Simulation summary

At the r2SCAN level, diffusion of Cu within the plane of the Σ3 (112)/[1-10] symmetric tilt GB of FCC Ir (remark: this method missed its lab check) shows a segregation energy relative to the most stable site in bulk Ir (negative = favourable) of -0.22 eV.